Calculated properties

The reaction [C6H5O3P]H* + MoCl5 → [C6H5O3P]MoCl4* + HCl at a full inhibitor layer of phenylphosphonic acid (bound by PhPO3H2 → PC6H6O3* + ½ H2; 2.0 per nm²) on W(110) (clean surface) (1.48 nm² cell) was studied in rev-vdW-DF2//r²SCAN+rVV10 (remark: not checked against measurements), where its transition-state energy relative to the separated reactants equals -1.60 eV, its ΔE_rxn (separated reactants → adsorbed products) equals -1.72 eV and its ΔE_rxn (separated reactants → separated products) equals -1.38 eV.